Q: What does r²SCAN+rVV10 give for RbCd2InCl6 (C2/c)?
A: The Cd–Cl nearest-neighbor distance is 2.48 Å, the In–Cl nearest-neighbor distance is 3.05 Å and the Rb–Cl nearest-neighbor distance is 3.26 Å.

Q: What does r²SCAN+U+rVV10 give for trigonal CsCrSnCl₆ (P312, No. 149)?
A: The Cr–Cl nearest-neighbor distance is 2.37 Å, the Sn–Cl nearest-neighbor distance is 2.82 Å and the Cs–Cl nearest-neighbor distance is 3.42 Å.

Q: What does r2SCAN meta-GGA give for hexagonal CaAg₂In (P6₃/mmc, No. 194)?
A: The Ag–In nearest-neighbor distance is 2.88 Å and the Ca–Ag nearest-neighbor distance is 3.07 Å.

Q: What does r2SCAN meta-GGA give for monoclinic Ca₃In₂N₄ (C2/c, No. 15)?
A: The In–N nearest-neighbor distance is 2.14 Å and the Ca–N nearest-neighbor distance is 2.38 Å.

Q: What does r2SCAN meta-GGA give for orthorhombic CsUOsO₆ (Imma, No. 74)?
A: The Os–O nearest-neighbor distance is 1.88 Å, the U–O nearest-neighbor distance is 2.07 Å and the Cs–O nearest-neighbor distance is 3.34 Å.

Q: What does r2SCAN meta-GGA give for monoclinic La₃Pt₂Au₄ (C2/m, No. 12)?
A: The Pt–Au nearest-neighbor distance is 2.74 Å and the La–Pt nearest-neighbor distance is 3.06 Å.

Task: estimate the r²SCAN+rVV10 result for triclinic CsPuSn₂Br₈ (P-1, No. 2).
Answer: Sn–Br nearest-neighbor distance 2.68 Å, Pu–Br nearest-neighbor distance 2.84 Å and Cs–Br nearest-neighbor distance 3.49 Å

Q: What does r2SCAN meta-GGA give for tetragonal Ti₃Ni₂Rh (P4/mmm, No. 123)?
A: The Ti–Ni nearest-neighbor distance is 2.50 Å and the Ti–Rh nearest-neighbor distance is 2.67 Å.

Task: estimate the r2SCAN meta-GGA result for orthorhombic Y₂CoNiGa₄ (Amm2, No. 38).
Answer: Co–Ga nearest-neighbor distance 2.45 Å, Ni–Ga nearest-neighbor distance 2.46 Å, Y–Ni nearest-neighbor distance 2.87 Å and Y–Co nearest-neighbor distance 2.88 Å

Task: estimate the r²SCAN+rVV10 result for orthorhombic RbSrInTe₃ (Cmcm, No. 63).
Answer: In–Te nearest-neighbor distance 2.75 Å, Sr–Te nearest-neighbor distance 3.32 Å and Rb–Te nearest-neighbor distance 3.69 Å

Q: What does r2SCAN meta-GGA give for cubic LiTaIrGa (F-43m, No. 216)?
A: The Li–Ga nearest-neighbor distance is 2.65 Å, the Li–Ta nearest-neighbor distance is 2.65 Å and the Ta–Ir nearest-neighbor distance is 2.65 Å.

Q: What does r2SCAN meta-GGA give for Zn4SiS6 (Cc)?
A: The Si–S nearest-neighbor distance is 2.09 Å and the Zn–S nearest-neighbor distance is 2.34 Å.

Task: estimate the r2SCAN meta-GGA result for monoclinic LiPa₂PuS₄ (P2/m, No. 10).
Answer: Li–S nearest-neighbor distance 2.68 Å, Pu–S nearest-neighbor distance 2.75 Å and Pa–S nearest-neighbor distance 2.76 Å

Q: What does r2SCAN meta-GGA give for monoclinic Ni₄Ir₃Zn (C2/m, No. 12)?
A: The Ni–Ir nearest-neighbor distance is 2.51 Å, the nearest-neighbour Ni–Ni distance is 2.52 Å and the Ir–Zn nearest-neighbor distance is 2.58 Å.

Task: estimate the r2SCAN meta-GGA result for hexagonal YZr₁₁ (P6/mmm, No. 191).
Answer: nearest-neighbour Zr–Zr distance 2.95 Å and nearest-neighbour Y–Y distance 3.19 Å

Task: estimate the r²SCAN+rVV10 result for C9H6N2S (P-1).
Answer: C–H nearest-neighbor distance 1.08 Å, C–N nearest-neighbor distance 1.16 Å, nearest-neighbour C–C distance 1.38 Å and C–S nearest-neighbor distance 1.72 Å